Simulation summary

Calculations on K3UV2Se6 in #12 with r2SCAN+rVV10 yield a 3p orbital population per K atom (occupied states) of 6.0, a band center ε_3p − E_VBM of occupied K states of -14.51 eV, a 6d orbital population per U atom (occupied states) of 2.5, a 5f orbital population per U atom (occupied states) of 2.9, a band center ε_5f − E_VBM of occupied U states of -1.13 eV and a 3d orbital population per V atom (occupied states) of 3.7.

Calculations on Pd2Ga2Al in #164 with r2SCAN meta-GGA yield an elastic constant C11 of 200 GPa, an elastic constant C12 of 90.4 GPa, an elastic constant C13 of 89.1 GPa, an elastic constant C33 of 270 GPa, an elastic constant C44 of 40.9 GPa and an elastic constant C14 of -6.4 GPa.

With r2SCAN+rVV10, we obtain for Ba3Bi2F in #63 (remark: metallic, and in good metals electrons carry most of the heat) a Pugh's ratio B/G of 1.85, a longitudinal speed of sound of 2.97 km/s, a speed of sound (transverse waves) of 1.67 km/s, an average acoustic velocity of 1.86 km/s, a Debye characteristic temperature of 168 K and a lower limit of lattice thermal conductivity of 0.32 W/m-K.

Calculations on La3Pd5Ge in Imma with r2SCAN meta-GGA yield an unscreened free-carrier plasma energy ħω_p of 2.34 eV, a minimum Drude plasma frequency over polarization directions of 2.02 eV, a lowest-energy plasmon of 10.70 eV, a solar absorptance of an opaque sample of 46 %, a T_lum (film thickness 10 nm) of 28 % and a spectral extent of optical hyperbolicity of 0.00 eV.

Calculations on Rb6Ge2O7 in #14 with r2SCAN meta-GGA yield a 4p orbital population per Rb atom (occupied states) of 6.0, a band center ε_4p − E_VBM of occupied Rb states of -9.69 eV, a 4s orbital population per Ge atom (occupied states) of 0.5, a band center ε_4s − E_VBM of occupied Ge states of -6.02 eV, a 4p orbital population per Ge atom (occupied states) of 1.0 and a band center ε_4p − E_VBM of occupied Ge states of -2.96 eV.

With r2SCAN meta-GGA, we obtain for Na3Sc2InO6 in #12 a d_NN(Sc–O) of 2.14 Å, a d_NN(In–O) of 2.20 Å and a d_NN(Na–O) of 2.38 Å.

Calculations on MnPdS2 in #166 with r2SCAN meta-GGA yield a formation energy per atom of -0.58 eV per atom.

Calculations on MoFe2Rh5 in #139 with r2SCAN meta-GGA yield a reflectivity at 450 nm of 71 %, a reflectivity at 550 nm of 73 %, a reflectivity at 633 nm of 72 % and a reflectivity at 650 nm of 72 %.

With r2SCAN meta-GGA, we obtain for Y2NbRh3 in #166 an imaginary part of the dielectric constant due to interband transitions at 0.5 eV of 44, an imaginary part of the dielectric constant due to interband transitions at 0.75 eV of 31, an imaginary part of the dielectric constant due to interband transitions at 1 eV of 28, an imaginary part of the dielectric constant due to interband transitions at 1.25 eV of 27, an imaginary part of the dielectric constant due to interband transitions at 1.5 eV of 27 and an imaginary part of the dielectric constant due to interband transitions at 2 eV of 23.

With r2SCAN+U, we obtain for BaAgCuF6 in #5 an E above hull of 76 meV per atom and a ρ of 4.82 g/cm³.

Calculations on In3PaBr7 in #8 with r2SCAN+rVV10 yield a formation energy per atom of -1.14 eV per atom.

Calculations on Mg5Rh4Au in #123 with r2SCAN meta-GGA yield an unscreened free-carrier plasma energy ħω_p of 5.64 eV, a minimum Drude plasma frequency over polarization directions of 5.36 eV, a lowest-energy plasmon of 15.08 eV, a plasmonic figure of merit −ε′/ε″ at 633 nm of 0.60, a solar absorptance of an opaque sample of 31 % and a T_lum (film thickness 10 nm) of 29 %.